With r²SCAN, we obtain for Sc<sub>3</sub>P(301) surface (space group Pnma) a surface energy σ of 1.5 J/m².